[B3PW91] GaSb-I, P = 1 GPa: theoretical Eg = 1.20 eV; vs measured: GaSb (F-43m) at ambient pressure: band gap = 0.67 eV (direct)